Task: estimate the G0W0@ωB97X-D3(BJ)//ωB97X-D3(BJ) result for gaseous GaMe3(OMe2) (name: (dimethyl ether)trimethylgallium) (remark: not checked against measurements).
Answer: binding energy of occupied level 14 (counted from the highest, with levels of like energy grouped) 24.4 eV, binding energy of occupied level 15 (counted from the highest, with levels of like energy grouped) 24.4 eV and binding energy of occupied level 16 (counted from the highest, with levels of like energy grouped) 33.0 eV

Q: What does G0W0@ωB97X-D3(BJ)//ωB97X-D3(BJ) give for gaseous ZnCl(OtBu) (name: (tert-butoxo)chlorozinc) (remark: not checked against measurements)?
A: The binding energy of occupied level 14 (counted from the highest, with levels of like energy grouped) is 18.9 eV, the binding energy of occupied level 15 (counted from the highest, with levels of like energy grouped) is 22.6 eV, the binding energy of occupied level 16 (counted from the highest, with levels of like energy grouped) is 24.7 eV, the binding energy of occupied level 17 (counted from the highest, with levels of like energy grouped) is 24.9 eV and the binding energy of occupied level 18 (counted from the highest, with levels of like energy grouped) is 30.0 eV.

Q: What does G0W0@ωB97X-D3(BJ)//ωB97X-D3(BJ) give for gaseous Sn(OtBu)2 (name: bis(tert-butoxo)tin) (remark: not checked against measurements)?
A: The binding energy of occupied level 14 (counted from the highest, with levels of like energy grouped) is 14.4 eV, the binding energy of occupied level 15 (counted from the highest, with levels of like energy grouped) is 15.0 eV, the binding energy of occupied level 16 (counted from the highest, with levels of like energy grouped) is 15.5 eV, the binding energy of occupied level 17 (counted from the highest, with levels of like energy grouped) is 16.1 eV, the binding energy of occupied level 18 (counted from the highest, with levels of like energy grouped) is 17.9 eV and the binding energy of occupied level 19 (counted from the highest, with levels of like energy grouped) is 18.5 eV.

Task: estimate the G0W0@ωB97X-D3(BJ)//ωB97X-D3(BJ) result for gaseous GaMe2(CF3) (name: dimethyl(trifluoromethyl)gallium) (remark: not checked against measurements).
Answer: binding energy of occupied level 14 (counted from the highest, with levels of like energy grouped) 37.2 eV and binding energy of occupied level 15 (counted from the highest, with levels of like energy grouped) 39.8 eV